{"formula": "CoB", "sg": "Pnma, #62", "xc": "DFT (PBEsol)", "electronic density of states near the Fermi level (within about 0.2 eV) [states/eV per atom]": 0.194, "ΔE (vs. Cmcm phase) [meV/atom]": -26.22}
{"formula": "MoAlGe", "sg": "P3₂12, #153", "case": "fixed MoSiGe cell", "xc": "DFT (PBEsol)", "electronic density of states near the Fermi level (within about 0.2 eV) [states/eV per atom]": 0.579}
{"formula": "PtPdCd", "sg": "C2/m, #12", "case": "fixed PtPdIn cell", "xc": "DFT (PBEsol)", "electronic density of states near the Fermi level (within about 0.2 eV) [states/eV per atom]": 0.587}
{"formula": "Hf₃TiIr₄", "sg": "Imm2, #44", "xc": "HSE06 hybrid DFT", "electronic density of states near the Fermi level (within about 0.2 eV) [states/eV per atom]": 0.334}